Simulation summary

## amorphous InGaZnO4 of low density (5.24 g/cm³), In atom (bonded to 5 O; 3.74 Å from the defect) at an O vacancy holding one H (charge +1; as H on metal; the missing O was bonded to 1 In, 1 Ga and 1 Zn; nearest metals Ga at 1.5 Å, Zn at 2.4 Å, In at 3.3 Å, Zn at 3.4 Å and Zn at 3.4 Å)
r2SCAN meta-GGA results
remark: such values missed their lab check, which had only other elements; a learned potential made the glass
¹¹⁵In quadrupole coupling C_Q (eQV_zz/h): 216 MHz
EFG asymmetry parameter η: 0.79